Computed values

formula	case	theory	remark	result
gaseous AlMe2(OMe)	name: methoxodimethylaluminium	ωB97M-V//ωB97X-D3(BJ)	-	C 2p share of the orbital emptied by vertical ionization 61 %; O 2p share of the orbital emptied by vertical ionization 21 %; H 1s share of the orbital emptied by vertical ionization 6 %; Al 3p share of the orbital emptied by vertical ionization 4 %; root-mean-square radius of the orbital emptied by vertical ionization 2.1 Å
gaseous AlMe2(nBu)	name: butyldimethylaluminium	ωB97M-V//ωB97X-D3(BJ)	-	C 2p share of the orbital emptied by vertical ionization 73 %; H 1s share of the orbital emptied by vertical ionization 12 %; Al 3p share of the orbital emptied by vertical ionization 9 %; C 2s share of the orbital emptied by vertical ionization 4 %; root-mean-square radius of the orbital emptied by vertical ionization 2.0 Å
gaseous CuCp(NCMe)	name: (acetonitrile)(cyclopentadienyl)copper	ωB97M-V//ωB97X-D3(BJ)	-	C 2p share of the orbital emptied by vertical ionization 75 %; Cu 3d share of the orbital emptied by vertical ionization 23 %; root-mean-square radius of the orbital emptied by vertical ionization 1.9 Å
gaseous Ge(CH2tBu)Cl3	name: trichloro(neopentyl)germane	ωB97M-V//ωB97X-D3(BJ)	-	C 2p share of the orbital emptied by vertical ionization 48 %; Cl 3p share of the orbital emptied by vertical ionization 37 %; H 1s share of the orbital emptied by vertical ionization 6 %; root-mean-square radius of the orbital emptied by vertical ionization 2.5 Å
gaseous In(C5Me5)Me2	name: dimethyl(pentamethylcyclopentadienyl)indium	ωB97M-V//ωB97X-D3(BJ)	-	C 2p share of the orbital emptied by vertical ionization 85 %; H 1s share of the orbital emptied by vertical ionization 9 %; root-mean-square radius of the orbital emptied by vertical ionization 2.2 Å
gaseous C2H6	name: ethane	ωB97M-V//ωB97X-D3(BJ)	-	C 2p share of the orbital emptied by vertical ionization 52 %; H 1s share of the orbital emptied by vertical ionization 47 %; root-mean-square radius of the orbital emptied by vertical ionization 1.5 Å
gaseous HfCp(OH)3	name: (cyclopentadienyl)trihydroxohafnium	ωB97M-V//ωB97X-D3(BJ)	-	C 2p share of the orbital emptied by vertical ionization 83 %; O 2p share of the orbital emptied by vertical ionization 8 %; Hf 5d share of the orbital emptied by vertical ionization 6 %; root-mean-square radius of the orbital emptied by vertical ionization 1.9 Å
gaseous AuMe2(PMe3)	name: dimethyl(trimethylphosphine)gold	ωB97M-V//ωB97X-D3(BJ)	-	C 2p share of the orbital emptied by vertical ionization 53 %; Au 5d share of the orbital emptied by vertical ionization 17 %; Au 6s share of the orbital emptied by vertical ionization 12 %; C 2s share of the orbital emptied by vertical ionization 6 %; share of the orbital emptied by vertical ionization that lies outside the free atoms' occupied shells 8 %; root-mean-square radius of the orbital emptied by vertical ionization 2.1 Å
gaseous AlH2(vinyl)	name: dihydrido(vinyl)aluminium	ωB97M-V//ωB97X-D3(BJ)	-	C 2p share of the orbital emptied by vertical ionization 82 %; H 1s share of the orbital emptied by vertical ionization 8 %; Al 3p share of the orbital emptied by vertical ionization 5 %; root-mean-square radius of the orbital emptied by vertical ionization 1.5 Å
gaseous Fe(C4H6)	name: (butadiene)iron	ωB97M-V//ωB97X-D3(BJ)	spin-contaminated	C 2p share of the orbital emptied by vertical ionization 53 %; Fe 4s share of the orbital emptied by vertical ionization 38 %; Fe 3d share of the orbital emptied by vertical ionization 4 %; root-mean-square radius of the orbital emptied by vertical ionization 2.1 Å
gaseous GeHMe3	name: trimethylgermane	ωB97M-V//ωB97X-D3(BJ)	-	C 2p share of the orbital emptied by vertical ionization 66 %; Ge 4p share of the orbital emptied by vertical ionization 19 %; H 1s share of the orbital emptied by vertical ionization 10 %; root-mean-square radius of the orbital emptied by vertical ionization 1.9 Å
gaseous InEt2Cl	name: chlorodiethylindium	ωB97M-V//ωB97X-D3(BJ)	-	C 2p share of the orbital emptied by vertical ionization 68 %; H 1s share of the orbital emptied by vertical ionization 11 %; In 5p share of the orbital emptied by vertical ionization 8 %; Cl 3p share of the orbital emptied by vertical ionization 7 %; root-mean-square radius of the orbital emptied by vertical ionization 2.4 Å
gaseous SiMe3(CH2Ph)	name: (benzyl)trimethylsilane	ωB97M-V//ωB97X-D3(BJ)	-	C 2p share of the orbital emptied by vertical ionization 91 %; root-mean-square radius of the orbital emptied by vertical ionization 2.2 Å
gaseous 2-C4F8	name: (E)-octafluoro-2-butene	ωB97M-V//ωB97X-D3(BJ)	-	C 2p share of the orbital emptied by vertical ionization 62 %; F 2p share of the orbital emptied by vertical ionization 32 %; share of the orbital emptied by vertical ionization that lies outside the free atoms' occupied shells 6 %; root-mean-square radius of the orbital emptied by vertical ionization 1.5 Å
gaseous SiCl2(C2H4)	name: dichloro(ethylene)silicon	ωB97M-V//ωB97X-D3(BJ)	-	C 2p share of the orbital emptied by vertical ionization 56 %; Cl 3p share of the orbital emptied by vertical ionization 16 %; Si 3p share of the orbital emptied by vertical ionization 15 %; H 1s share of the orbital emptied by vertical ionization 5 %; root-mean-square radius of the orbital emptied by vertical ionization 1.8 Å
gaseous GeMe3(CF3)	name: trimethyl(trifluoromethyl)germane	ωB97M-V//ωB97X-D3(BJ)	-	C 2p share of the orbital emptied by vertical ionization 33 %; F 2p share of the orbital emptied by vertical ionization 31 %; Ge 4p share of the orbital emptied by vertical ionization 18 %; C 2s share of the orbital emptied by vertical ionization 10 %; H 1s share of the orbital emptied by vertical ionization 6 %; root-mean-square radius of the orbital emptied by vertical ionization 1.9 Å
gaseous Zr(iPr)Cl3	name: trichloro(isopropyl)zirconium	ωB97M-V//ωB97X-D3(BJ)	-	C 2p share of the orbital emptied by vertical ionization 55 %; Zr 4d share of the orbital emptied by vertical ionization 19 %; H 1s share of the orbital emptied by vertical ionization 15 %; root-mean-square radius of the orbital emptied by vertical ionization 1.7 Å
gaseous TaPhF4	name: tetrafluoro(phenyl)tantalum	ωB97M-V//ωB97X-D3(BJ)	-	C 2p share of the orbital emptied by vertical ionization 98 %; root-mean-square radius of the orbital emptied by vertical ionization 1.8 Å
gaseous C7F8	name: octafluorotoluene	ωB97M-V//ωB97X-D3(BJ)	-	C 2p share of the orbital emptied by vertical ionization 72 %; F 2p share of the orbital emptied by vertical ionization 24 %; share of the orbital emptied by vertical ionization that lies outside the free atoms' occupied shells 5 %; root-mean-square radius of the orbital emptied by vertical ionization 1.9 Å
gaseous WPhCl5	name: pentachloro(phenyl)tungsten	ωB97M-V//ωB97X-D3(BJ)	-	C 2p share of the orbital emptied by vertical ionization 83 %; Cl 3p share of the orbital emptied by vertical ionization 12 %; root-mean-square radius of the orbital emptied by vertical ionization 2.2 Å
gaseous acnac	name: the neutral radical of the 4-methylamino-3-penten-2-onato ligand	ωB97M-V//ωB97X-D3(BJ)	-	C 2p share of the orbital emptied by vertical ionization 52 %; N 2p share of the orbital emptied by vertical ionization 30 %; O 2p share of the orbital emptied by vertical ionization 13 %; H 1s share of the orbital emptied by vertical ionization 4 %; root-mean-square radius of the orbital emptied by vertical ionization 1.9 Å
gaseous B(vinyl)Cl2	name: dichloro(vinyl)borane	ωB97M-V//ωB97X-D3(BJ)	-	C 2p share of the orbital emptied by vertical ionization 84 %; Cl 3p share of the orbital emptied by vertical ionization 12 %; root-mean-square radius of the orbital emptied by vertical ionization 1.6 Å
gaseous Ir(C5Me5)(C2H4)	name: (ethylene)(pentamethylcyclopentadienyl)iridium	ωB97M-V//ωB97X-D3(BJ)	-	C 2p share of the orbital emptied by vertical ionization 54 %; Ir 5d share of the orbital emptied by vertical ionization 37 %; H 1s share of the orbital emptied by vertical ionization 6 %; root-mean-square radius of the orbital emptied by vertical ionization 2.0 Å
gaseous MgCpBr	name: bromo(cyclopentadienyl)magnesium	ωB97M-V//ωB97X-D3(BJ)	-	C 2p share of the orbital emptied by vertical ionization 95 %; root-mean-square radius of the orbital emptied by vertical ionization 1.8 Å